Simulation summary

LDA + Kubo-Greenwood on PBEsol geometries gives randomly distributed Si vacancies in VSi<sub>2</sub> [P6<sub>2</sub>22] (9% of Si sites or 5.8 defects per 100 total sites, initial magnetic moments parallel, no phonons, isotropic average) (remark: the host has few or slow carriers, so it may be off severalfold) a spin-resolved residual resistivity for spin aligned with the starting magnetization of 330 μΩ·cm and a single-spin-channel residual resistivity ρ<sub>0</sub> (spin antiparallel to the initial magnetisation) of 330 μΩ·cm.